Calculated properties

With RPBE, we obtain for Al diffusion along the coincidence-site-lattice interface between Mo(110) and β-Si3N4(0001) (near-coincidence 15:2 cell, rotated through 19.5°, Si3N4 layer under 3.6% and 1.5% in-plane strain) (remark: the same calculation in r2SCAN missed its lab check; an idealized interface) a ΔE_sub of Al relative to the most stable Al state there of 0.00 eV, an energy of the Al–vacancy pair on the Mo lattice sites above the Al ground-state configuration there of 0.79 eV and an excess energy of interstitial or interstitialcy Al over the most favorable Al state there of 0.99 eV.